compound, symmetry, system, functional, remark, result
zinc-blende GaP, F-43m, interstitial H next to interstitial H, HSE06 hybrid DFT, -, net spin magnetic moment m_s at defect charge 0 0 μ_B
BaF4MoO(010) slab, Pbcm, "top layer 3 F, then Ba", r2SCAN+U, -, average surface stress (f_xx + f_yy)/2 (positive in tension) 0.9 N/m
Hf3Si(001) slab, I4/mmm, "top layer HfSi, then 2 Hf", r2SCAN meta-GGA, -, work function φ 3.58 eV
ClInS4Sb2, C2/m, self-trapped hole (STH), r2SCAN+rVV10, no self-trapped carrier was found, polaron stabilization energy 0.00 eV
MgHg2CdTe4, I-42m, "Cd vacancy, in the growth that favours it most", r2SCAN+rVV10 with HSE06 band edges, -, formation energy with the Fermi level at midgap 1.20 eV
InLaO3, P63cm, "neutral O monovacancy (VO), 6c site (0.35, 0, 0.43), under O-rich conditions", r2SCAN meta-GGA, -, formation energy 4.32 eV
Cd7ZnTe8, F-43m, "Zn vacancy, in the growth that favours it most", r2SCAN+rVV10 with HSE06 band edges, further charges may be stable, ΔE_f(q = +2) with the Fermi energy at the VBM 1.57 eV; ΔE_f(q = +1) with the Fermi energy at the VBM 2.46 eV; ΔE_f(q = 0) with the Fermi energy at the VBM 1.93 eV; ΔE_f(q = -2) with the Fermi energy at the VBM 2.49 eV
La2O4Sr, Fd-3m, "Mg replacing La (MgLa), in the growth limit that most favours this defect", r2SCAN with HSE06 band edges, further charges may be stable, formation energy with the Fermi level at midgap 1.08 eV
La3Ni2O7-2222(511) slab, Cmcm, "top layer 5 O, then La6Ni4O4, from the bulk band edges", r2SCAN meta-GGA, -, electron affinity (EA) 4.58 eV
NH4Y(C2O4)(SO4)·H2O, P21/c, "H vacancy, site 4e at 0.03 0.59 0.26", r2SCAN+rVV10 with HSE06 band edges, -, (1+/0) CTL above the VBM 1.54 eV; (1+/0) CTL below the CBM 3.68 eV; (0/1−) CTL above the VBM 2.55 eV; (0/1−) CTL below the CBM 2.68 eV
CuLaSe2, P21/c, Se interstitial (Se(i)), r2SCAN with HSE06 band edges, further charges may be stable, (0/2−) CTL above the VBM 1.44 eV; (0/2−) CTL below the CBM 0.28 eV
O4SnTi, I41md, Sb replacing Sn (SbSn), DD-RSH-CAM, -, (1+/0) CTL above the VBM 3.46 eV; (1+/0) CTL below the CBM 1.09 eV
Al2SiTe(001) slab, I-42d, "top layer half a layer of Al, then SiTe", r2SCAN+rVV10, -, E_surf 1.09 J/m²
Cu3Mn2F12·12H2O(101) slab, P-1, "top layer 4 H, then 2 F, from the bulk band edges", r2SCAN+U, -, VBM depth below vacuum 5.83 eV
RuSSe(100) slab, P213, "top layer SeS, then Ru, from the bulk band edges", r2SCAN meta-GGA, -, VBM depth below vacuum 5.37 eV
HoInMg(11-21) slab, P-62m, "top layer MgIn, then Ho and, on the other side, top layer 2 In, then 2 Ho", r2SCAN meta-GGA, -, "surface energy γ̄ (mean of top and bottom surfaces) 1.11 J/m²; average of the principal surface stresses (mean of both faces, tension positive) 0.7 N/m"
HfSiO4, I41/amd, "Ge migration by the interstitial mechanism, zircon-type, charge 0", r2SCAN meta-GGA, "The lowest form's or the saddle's largest moves, in the smaller cell and then in HSE06, add up to over 0.8 Å, so HSE06's value is less sure", migration energy along [0 0 1] 0.44 eV; upper-bound estimate of the three-dimensional migration energy barrier 1.35 eV
CdSbP, C2, "S on P's site, in the growth that favours it most", r2SCAN+rVV10 with HSE06 band edges, -, ΔE_f(q = +1) with the Fermi energy at the VBM 0.68 eV; ΔE_f(q = 0) with the Fermi energy at the VBM 1.39 eV; ΔE_f(q = -1) with the Fermi energy at the VBM 2.44 eV
CuP3Si2, Imm2, "Cu_Si + Si_Cu antisite pair, charge: 0", r2SCAN meta-GGA, -, antisite pair formation energy (nearby sites) 1.44 eV
Ta4Rh5Sb5, I-4, "(110) surface, ending in Rh over TaSb, from the bulk band edges", r2SCAN meta-GGA, -, VBM depth below vacuum 4.74 eV
Bi3Ca5F, I4/mcm, "O replacing Bi (OBi), 8h site at (0.34, 0.84, 0)", r2SCAN+rVV10 with HSE06 band edges, -, (1+/0) CTL above the VBM 0.05 eV; (1+/0) CTL below the CBM 0.37 eV
As4Be2GeSi, I-4, Fe replacing Ge (FeGe), r2SCAN with HSE06 band edges, -, PL band width W(300 K) for electron capture by the 0 state 0.22 eV
polar orthorhombic HfO2, Pca21, hafnium–oxygen divacancy (VHf–VO), PBE0, -, (2−/3−) CTL above the VBM 5.52 eV
alpha-quartz GeO2, -, Hf-Y pair (HfGe–YGe), PBE0, Hf_Ge–Y_Ge(0) is lower with its parts further apart; the host may rearrange around Hf_Ge–Y_Ge(+1); a lower state of Hf_Ge–Y_Ge(+1) may be missing, (1+/0) CTL above the VBM 1.70 eV